First-principles data

When Lu2RbF7 (Cmmm) is calculated with DFT (PBE), the density is 5.53 g/cc, the energy relative to competing phases is -16 meV/atom and the cohesive energy Ec is 5.54 eV/atom.
When CuF3 (P6322) is calculated with DFT (PBE), the density is 4.46 g/cc, the energy relative to competing phases is 28 meV/atom and the cohesive energy Ec is 3.08 eV/atom.
When BiLiTe2 (I41/amd) is calculated with rev-vdW-DF2, the density is 6.57 g/cc and the energy relative to competing phases is 42 meV/atom.
When EuIF (P4/nmm) is calculated with r2SCAN+rVV10, the density is 6.40 g/cc, the energy relative to competing phases is -77 meV/atom and the cohesive energy Ec is 4.65 eV/atom.